DFT results

formula	system	theory	remark	result
clean (110) surface of RuAl	C atom (bonded to O and Mo; one of 3 alike) of intact adsorbed Mo(CO)6, adsorbate coverage of 1.00 per nm²	PBEsol ΔSCF on r²SCAN+rVV10 geometries	its lab check passed, but had no case like this; at best metastable, as a reacted form is lower	core-level C 1s binding energy (from the Fermi level, calibrated to one measured line) 285.95 eV
bare α-Al2O3(0001)	C atom (in C9H24HfN3; bonded to 3 H and C; 2.9 Å above the adsorbate-free surface's top heavy atom) of the adsorbed product of the step Hf(NEtMe)4 → Hf(NEtMe)3* + NEtMe*, coverage 0.73 per nm²	HSE06 ΔSCF on r²SCAN+rVV10 geometries	its lab check passed, but had no case like this; the product may have lower forms	core-level C 1s binding energy (from the vacuum level of the adsorbate-free surface, calibrated to one measured line) 288.94 eV